DFT results

compound & symmetry & method & magnetic moment [μB/atom] \\
\hline
BaAlRuO6 & P312 & r2SCAN & 0.0 \\
Ba4YNp3O12 & C2/m & r2SCAN & 0.1 \\
TlSnVI6 & #149 & r2SCAN+U+rVV10 & 0.0 \\
Sc2Mg7 & P-31m & r2SCAN & 0.0 \\
orthorhombic RbYMnSe$_3$ & Cmcm & r2SCAN+rVV10 & 0.0 \\
HfNbO4 & #65 & r2SCAN & 0.0 \\
orthorhombic Sr$_6$InGe$_2$ & Immm & r2SCAN & 0.0 \\
monoclinic K$_3$Np$_2$PuSe$_6$ & C2/m & r2SCAN+rVV10 & 1.1 \\
hexagonal vanadium(III) phosphate & P6$_3$mc & r2SCAN+U & 0.0 \\
UAg$_2$Tl$_2$Te$_4$ & C2/m, no. 12 & r2SCAN+rVV10 & 0.0 \\
Li6CuCl8 & I4/mmm & r2SCAN & 0.0 \\
monoclinic InUBr$_6$ & C2/m & r2SCAN+rVV10 & 0.0 \\
Co2Ni3Rh2 & C2/m & r2SCAN & 1.1 \\
Tl3UBr2Cl6 & C2/m & r2SCAN+rVV10 & 0.1 \\
Ba3La3Cu6O14 & Fmm2 & r2SCAN & 0.0 \\
C16H18Br2N2NiO2S4 & P-1 & r2SCAN+rVV10 & 0.0 \\
LiMnPa2Se6 & R3 & r2SCAN+rVV10 & 0.0 \\
tetragonal MgCo$_3$Ga$_2$ & P4/mmm & r2SCAN & 0.0 \\
KEuP4O12 & P21 & r2SCAN & 0.3 \\
monoclinic Rb$_2$Pu$_2$ZrSe$_6$ & C2/m & r2SCAN+rVV10 & 0.9 \\
monoclinic Cu$_2$MnSnSe$_3$S & Cm & r2SCAN & 0.0 \\
TlCu2O2 & Imma & r2SCAN & 0.0 \\
Rb3KTc2O8 & P-3m1 & r2SCAN & 0.1 \\
monoclinic CuAuF$_5$ & C2/c & r2SCAN+U+rVV10 & 0.0 \\